Simulation summary

Q: What does PET-OMat-S (machine-learned potential) give for W15Co in Pm-3m, no. 221?
A: The cell volume per atom is 15.9 Å3/atom.

Task: estimate the MACE-MPA-0 (machine-learned potential) result for As2Sn2O7 in Fd-3m, no. 227.
Answer: arithmetic mean of the Voigt and Reuss shear moduli 72.86 GPa, Hill-averaged Young's modulus 188.6 GPa, elastic constant C11 293.5 GPa, elastic constant C12 82.40 GPa, elastic constant C44 56.63 GPa and VRH Poisson's ratio 0.294

Task: estimate the DFT-PBEsol result for WMoGeSi3 in Amm2, no. 38.
Answer: D(E) averaged from about 0.2 eV below to about 0.2 eV above E_F 0.106 states/eV per atom

Q: What does AM05 give for YAl4BN6 in P3m1?
A: The cell volume per atom is 10.8 Å3/atom.

Q: What does DFT-PBEsol give for Zn8S5Se3 in P3m1, no. 156 (uniaxial [1-100] strain of -2%)?
A: The harmonic mean of the directional hole effective masses is 0.385 m₀, the E(ε) − E(0) is 2.342 meV/atom and the tension-positive uniaxial stress is -1.735 GPa.

Task: estimate the DFT-PBEsol result for HfWO5 in I4mm, no. 107.
Answer: cell volume per atom 19.2 Å3/atom

Task: estimate the PET-MAD-S 1.6 (machine-learned potential) result for a 2D sheet of GeTe (germanium monotelluride) (biaxial in-plane strain ε = +1%) (remark: without LO-TO splitting).
Answer: top zone-centre optical mode 200 cm^-1

Q: What does rev-vdW-DF2 give for MgPbGe2N4 in Cm (at 8 GPa)?
A: The conduction-band effective mass is 0.55 m₀.

Q: What does DFT-PBE give for BaLa2V5 in P6_3/mmc, no. 194?
A: The cell volume per atom is 24.6 Å3/atom.

Task: estimate the DFT-PBE result for LaAl2Pb2 in P-3m1, no. 164.
Answer: cell volume per atom 29.0 Å3/atom

Q: What does DFT-PBEsol give for YAl2 (yttrium dialuminide) in Fd-3m, no. 227?
A: The cell volume per atom is 19.8 Å3/atom.

Task: estimate the DFT-PBE result for SrCaO2 in R-3m (+2.4% uniaxial strain along [0001]).
Answer: unit cell dimension a 3.526 Å, c-axis length 17.82 Å, density 4.146 g cm⁻³, average nearest-neighbor distance ⟨d_NN⟩ 2.497 Å, shortest center-to-vertex distance in the Ca coordination polyhedron 2.473 Å and longest Ca–X distance (X = first-shell neighbor) 2.473 Å

Q: What does DFT-PBEsol give for HfZr2SnO8 in I-4, no. 82?
A: The cell volume per atom is 11.2 Å3/atom.

Q: What does PBE0 give for Tl2LiInCl6 in P-3m1, no. 164 (at 2 GPa)?
A: The calculated minimum vertical band gap is 5.353 eV.

Task: estimate the DFT-PBEsol result for Fe3Co2 in Fmmm (+2% biaxial strain in the (100) plane, other dimensions held).
Answer: magnetic moment per atom 2.18 μ_B/atom

Q: What does HSE06@PBE give for MgS3 in P-42_1m, no. 113?
A: The calculated energy band gap is 2.71 eV.